Simulation summary

At the r2SCAN level, CaBaNI in R3m shows a net magnetic moment of 0.00 μB per atom.

At the r2SCAN+rVV10 level, the (01-1) facet of SbN9 in P-1 shows a surface energy of 0.22 J/m².

According to r2SCAN, SnTe2O6 in Pa-3 has a density of 5.06 g/cm³, an energy above competing phases of 23 meV/atom and a cohesive energy of 4.08 eV/atom.

According to PBEsol, the (101) facet of AlLaSrGeO6 in P4mm has a surface energy of 1.40 J/m².

According to r2SCAN, the (111) facet of AlCu4Zr in F-43m has a surface energy of 1.55 J/m².

At the r2SCAN level, the (331) surface of Sc2CoGa in Fm-3m shows a work function of 3.75 eV.

At the r2SCAN, harmonic level, Zr7Hf6AsN12 in P-6m2 shows a lowest optical phonon at Γ (negative if imaginary) by r2SCAN of 36 cm⁻¹, a highest phonon at Γ without the LO shift by r2SCAN of 583 cm⁻¹, a lowest phonon among the waves that double the cell (negative if imaginary) by r2SCAN of 18 cm⁻¹, a most imaginary phonon (negative, or 0 if there is none) by r2SCAN of 0 cm⁻¹, a top of the phonon spectrum by r2SCAN of 583 cm⁻¹ and a mean phonon frequency by r2SCAN of 332 cm⁻¹.

According to r2SCAN, the (10-10) surface of AlTi4N3 in P63/mmc has a surface energy of 1.92 J/m².

At the r2SCAN level, the (11-20) facet of Pt2Ti4C3 in P-3m1 (slab: large) shows an adsorption energy of F by r2SCAN of -2.81 eV.

At the r2SCAN+rVV10 level, Cs2Cd2Te2S in C2/m shows a net magnetic moment of 0.00 μB per atom.

According to r2SCAN+D3, the (0001) surface of Nb6C3P2SI in R3m has a surface energy of 0.36 J/m².

At the r2SCAN level, MgScO(BO3) in Pnma shows a volume of 10.2 Å³ per atom.

According to r2SCAN, Ni2CuGe3 in Cmmm has a density of 7.66 g/cm³, an energy above competing phases of 137 meV/atom, a cohesive energy of 4.18 eV/atom and a states at Fermi level of 0.55 per eV per atom.

According to r2SCAN, B4As3P in Pmn2_1 has a volume of 13.1 Å³ per atom.

At the r2SCAN+rVV10 level, PtPbF6 in R-3 shows a volume of 12.8 Å³ per atom.

At the r2SCAN level, the (20-1) surface of Mg2Ag3Ga in Cmmm shows a surface energy of 0.82 J/m².